| Compound | System | Theory | Shortest Bi-Bi distance within the cluster [Å] | Shortest distance to a surface O atom [Å] | Net Bader charge on the cluster [e] | Net Hirshfeld spin moment on the cluster [μB] | Adhesion energy against the free cluster frozen in this shape (positive if bound) [eV] |
|---|---|---|---|---|---|---|---|
| Bi_4/MgO(100) (clean surface) | lowest heaped or upright form | r2SCAN+rVV10 | 2.97 | 3.27 | -0.03 | 0.0 | 0.82 |